At the WC level, Ca3AsCl3 in #221 shows a theoretical direct band gap of 1.671 eV. At the HSEsol level, In2GaP3 in #156 shows a theoretical direct band gap of 1.291 eV.